Calculated properties

Crystal & Symmetry & Functional & Formation energy [eV/atom] \\
\hline
Pb6Se3STe2 & C2 & r²SCAN & -0.60 \\